Calculated properties

## Si5C3 in Pm, at 3 GPa
LDA results
N(E) within ~0.2 eV of EF: 0.237 states/eV per atom

## TaVO4 in I-4m2, spins alternating (001) planes
GGA-PBEsol results
largest local spin magnetic moment μ_spin: 1.768 μ_B
total energy referenced to the ferromagnetically initialised calculation: 4.73 meV per V atom

## Al6Au4Rb in P-6m2, on the lattice of RbAu4In6
GGA-PBEsol results
N(E) within ~0.4 eV of EF: 0.349 states/eV per atom

## InV4C3 in P63/mmc
TPSS results
N(E) within ~0.4 eV of EF: 0.467 states/eV per atom